Calculated properties

- reaction HCHO* → CH2* + O* on Ru(0001) precovered with 0.6 p-cymene per nm², 1.59 nm² cell, cymene: p-cymene: optB88-vdW//rev-vdW-DF2 (remark: the same calculation in rev-vdW-DF2 missed its lab check on clean surfaces' barriers; the clean surface's cell may differ in width) ΔΔE_TS (covered − clean, each vs. gas phase) 0.02 eV
- adsorbed SiCl3N(CH3)2 on Si/Ti-terminated Ti5Si3(0001): r2SCAN+rVV10//rev-vdW-DF2 (remark: the same calculation in rev-vdW-DF2 missed its lab check; run without spin, with rev-vdW-DF2's change with spin added; the program warned about an electronic state; some starts fell apart, so it may be short-lived) adsorption energy E_ads (negative = bound) -1.14 eV, formation energy, gas references CH4, NH3, SiH4, HCl and H2 -2.15 eV
- the aqueous cleavage of the Si-O bond of Si(CH3)(OH)2-OH (a cluster model of a low-k organosilicate) by acid hydrolysis with H3O⁺, 3 further explicit waters, etchant at 1 mol/L, associative path: PBE0-D3(BJ)/SMD//B3LYP-D4 (remark: this method missed its lab check; in ωB97M-V/SMD it lies below a neighboring minimum, so is no barrier from that side; probably too high, as the hydronium must stay beside the bond) free energy of TS1 (Si–O formation with H transfer) relative to the isolated reactants at 25 °C 72.4 kJ/mol, ΔG‡ of the second TS (Si–O scission with H transfer, 25 °C) measured from the separated reactants 69.3 kJ/mol
- polar Pca2_1 Hf0.5Zr0.5O2(001) slab between the N faces of two TiN(111) electrodes shorted together, 8 cation planes thick, ordered alloy, rock-salt TiN strained to fit the film, abrupt single-domain model, polarization counted from cubic fluorite, with 1 O added for each outermost cation at its top interface, polarized away from the top interface, at the interface that the polarization points away from: r2SCAN+rVV10 (remark: not checked against measurements; an electrode reconstructed) O(film)–N(electrode) contacts per unit interface area 1.3 per nm², shortest contact distance between film O and electrode N atoms 1.22 angstrom, mean contact distance between the film's oxygen and the electrode's nitrogen atoms 1.22 angstrom, O(film)–Ti(electrode) contacts per unit interface area 18.9 per nm², shortest contact distance between film O and electrode Ti atoms 1.71 angstrom, mean contact distance between the film's oxygen and the electrode's titanium atoms 1.91 angstrom
- Al3O3N in the amorphous state, reaction Al-O + HBr → Al-Br + H-O of one molecule with one Al-O bond, mean of representative bonds, n = 3: rev-vdW-DF2 on r2SCAN+rVV10 geometries (remark: the same calculation in r2SCAN+rVV10 missed its lab check on reaction energies; a learned potential made the glass; the search is unsure in glasses with a metal; many such bonds gave no path; at some sites the attacked bond doesn't fully break; at some sites it includes a lasting rearrangement of the glass) energy of the product minus that of the free molecule plus the empty glass 3.47 eV
- Si–O bond scission in Si(CH3)(OH)2–OSiH3 (low-k SiCOH cluster model) by H3PO4 together with H3O⁺ in water, associative mechanism, 3 additional explicit waters, preformed etchant complex at 1 mol/L: ωB97M-V/SMD//B3LYP-D4 (remark: this method missed its lab check) E_el(TS1) − E_el(separated reactants) for Si–O bond formation with H transfer -2.8 kJ/mol, electronic energy of the intermediate adduct with respect to the isolated reactants -6.2 kJ/mol, electronic energy of the second transition state (Si–O bond breaking with hydrogen transfer) with respect to the isolated reactants 7.9 kJ/mol, relative electronic energy of the product complex (separated reactants set to zero) -39.3 kJ/mol
- fully dehydroxylated α-quartz SiO2(0001) surface terminated by siloxane bridges, reaction WF6 → WF5* + F* (dissociative adsorption), calculated in a cell of 1.44 square nanometers: HSE06-D3(BJ)//r2SCAN+rVV10 (remark: r2SCAN+rVV10 missed its lab check on barriers; may be largely strain) energy barrier relative to the adsorbed reactants 2.73 eV, transition-state energy relative to the separated reactants 2.40 eV, maximum cumulative rise in energy from any state to a later one on the reaction profile, net of any dips 2.73 eV
- step NH3* + I* → NH2* + HI* on Ni2Al3(10-11) with Al termination: rev-vdW-DF2 (remark: not checked against measurements) energy of reaction with all species adsorbed separately 1.27 eV
- first transition state in the aqueous oxidation of the Si-H bond of SiH(NH2)2-H (a cluster model of hydrogen-rich nitride or polysilazane) by H2O2, 3 further explicit waters, etchant at 1 mol/L, multistep oxidation; at this point: Si-O forms and 2 H transfers: B3LYP-D4/C-PCM Si–H(leaving group) distance 1.470 angstrom, magnitude of the imaginary vibrational frequency 525 1/cm, bond-forming Si–O distance 2.357 angstrom, entering group–reaction centre–leaving group angle 78 deg
- bare Cu(100) surface, surface Cu atom (bonded to 8 Cu, and to F of the adsorbate; 0.1 Å above the adsorbate-free surface's top heavy atom; one of 6 alike) beside reacted SF6 (split into F3S (with no bond to the surface) and 3 × F (on Cu)), adsorbed at a surface density of 0.99 × 10¹⁴ per cm²: RPBE ΔSCF on r2SCAN+rVV10 geometries (remark: its lab check passed, but had no case like this; other products may be lower) E_B(Cu 2p3/2) (E_F = 0, calibrated to one experimental line) 932.21 eV, ΔE_B(Cu 2p3/2) relative to the substrate line -0.60 eV
- a Ge dangling bond (backed by two O and one Ge) near the interface of GeO2 on Ge(001) (model 2), 1.1 Å into the amorphous GeO2 from interface 1, total charge 0, reaction: Ge-H + HF → Ge-F + H2: HSE06 + transition-state theory with a kT/h prefactor (remark: one path at one site in one model; not checked against measurements) log10 of the ZPE-corrected forward rate constant in s⁻¹ at 125 °C -6.9, log10 of the ZPE-corrected forward rate constant in s⁻¹ at 400 °C 1.4, log10 of the ZPE-corrected reverse rate constant in s⁻¹ at 125 °C -2.7, log10 of the ZPE-corrected reverse rate constant in s⁻¹ at 400 °C 3.9
- amorphous In-Ga-Zn-O (In:Ga:Zn = 1:3:6), In atom (bonded to 5 O at 2.00 to 2.31 Å), quenched structure 8, no defects: LAK on r2SCAN geometries (remark: such values missed their lab check, which had only other elements; a learned potential made the glass) ¹¹⁵In quadrupolar coupling constant C_Q -373 MHz
- amorphous In-Ga-Zn oxide (In:Ga:Zn = 3:1:1), In atom (bonded to 4 O and 1 H; to 5 O without the defect; 1.88 Å from the defect) at interstitial H (charge -1; as H on metal; nearest metals Ga at 1.8 Å, In at 1.9 Å, Zn at 3.0 Å, In at 3.4 Å and In at 3.4 Å): r2SCAN (remark: not checked against measurements; a learned potential made the glass; usually not the lowest form at this charge; without the cell's charged background, about 0.2 eV higher per unit of positive charge; with the core hole its sign may differ) In 1s XPS binding energy shift (initial-state approximation) referenced to the mean of all In sites in the defect-free film 0.15 eV, In 1s BE shift (initial state only, same atom, defective minus pristine) -0.16 eV
- SiI3OC(CH3)(CHC(CH3)(O))(a) → acac(a) + SiI3(a) on CoSi2 (110) with Co/Si termination, acac: acetylacetonate: rev-vdW-DF2 (remark: not checked against measurements; a lower, chelated state may have been missed) energy of reaction with all species adsorbed separately -1.09 eV
- InAl3As4 [P-43m], La on In's site, an ordered alloy, in the growth that favours it most, with chemical potentials relative to the elements of -3.61 eV for La and -0.74 eV for In: r2SCAN with HSE06 band edges (remark: not checked against measurements) ΔE_f(q = +1) with the Fermi energy at the VBM 2.48 eV, ΔE_f(q = 0) with the Fermi energy at the VBM 2.59 eV, defect formation energy E^f for a mid-gap Fermi level 2.59 eV
- cubic Sc2O3, substitutional silver impurity at the scandium site, site 8a, first coordination shell 6 × O, average site–O distance 2.12 Å: HSE06 max. stable charge state q 2 e, lowest value of q among the stable charge states -2 e
- SiH2Cl2* → SiHCl2* + H* step on PtSi(011) with Si termination, axes b < a < c, and 5.1 F per nm² preadsorbed, 1.58 nm² of surface per periodic cell: harmonic transition-state theory on RPBE//rev-vdW-DF2 (remark: any barrier to entering the layer is left out) log₁₀ of the reaction probability per gas-surface collision at 300 °C, without blocking by the layer -14.6
- (-111) facet of monoclinic ZrO2 hydroxylated to 4.5 bridging OH sites per nm², band of the Zr-O stretch of OH bonded to Zr (one mode per cell) at the reacting site after the step O-HfCl3* + H2O → O-HfCl2(OH)* + HCl (earlier: HfCl4 binds at O-H and loses Cl as HCl), cell covering 1.3 square nanometres: r2SCAN+rVV10 (remark: not checked against measurements; the product may have lower forms; less sure, as it couples to atoms that were held) infrared band strength per cell for out-of-plane polarisation 8.3 km/mol
- InGaZnO4, struck O lattice atom, layered Ga/Zn-ordered structure (b < a < c), PKA bonded to 2 Ga and 2 Zn, 182-atom supercell at 0 K, recoil along [0.08 1 0.03], 40° from aiming at a bonded neighbour, passing 0.6 Å from the O atom 3.2 Å ahead, one trajectory after a 17.2 eV recoil: r2SCAN molecular dynamics final PKA displacement 3.7 angstrom
- substitutional Sc at the Ni site 4.3 Å below the Al-terminated NiAl(100) surface: r2SCAN+rVV10 on rescaled rev-vdW-DF2 geometries (remark: the same calculation in rev-vdW-DF2 missed its lab check on pure metals; the clean slab may be magnetic) incorporation energy of Sc in place of Ni with respect to crystalline Sc and ferromagnetic crystalline Ni 2.42 eV
- inverse spinel Zn2SnO4 [P4_122], substitutional sodium impurity at the zinc site, site 4a, first coordination shell 6 × O, average site–O distance 2.12 Å: HSE06 (remark: a lower state may be missing; a charge may not be stable; the host's gap may be too narrow; not checked against measurements) (0/1−) CTL above the VBM 0.53 eV, (0/1−) CTL below the CBM 2.78 eV
- Si adatom on bare InAs(110): transition-state theory on rev-vdW-DF2 with r2SCAN+rVV10's prefactor (remark: the same calculation in r2SCAN+rVV10 missed its lab check on barriers; the adatom is metastable, as it's lower once it enters or rearranges the surface) hop frequency per pathway in the easiest direction at 25 °C 2200 s⁻¹, hop frequency per pathway in the easiest direction at 100 °C 180000 s⁻¹, hop frequency per pathway in the easiest direction at 250 °C 2.5e+07 s⁻¹, hop frequency per pathway in the easiest direction at 400 °C 4e+08 s⁻¹
- 2H-AlN, zinc–magnesium defect pair (Zn_Al–Mg_Al), charge -1, spin 1/2, about Cs symmetry, nucleus: Zn with 4 N at 1.97 to 2.11 Å, part of the defect, 2.11 Å from the atom with the most spin: r2SCAN on HSE06 geometries (remark: the isotropic part lacks core polarization) isotropic hyperfine coupling constant of ⁶⁷Zn -44.7 MHz, axial hyperfine parameter b(⁶⁷Zn) (where A∥ = a + 2b) 9.15 MHz
- a C dangling bond (backed by three Si, a C adatom over a second-layer C) with P in place of the C near the interface of SiO2 on the polar faces of 4H-SiC, 0.4 Å into the amorphous SiO2 from interface 1, the Si face, (0001), of 4H-SiC against SiO2: r2SCAN (remark: one site in one model; the same calculation in HSE06 missed its lab check) defect level (+2/+1) above E_V of 4H-SiC 0.20 eV, defect level (+1/0) above E_V of 4H-SiC 0.62 eV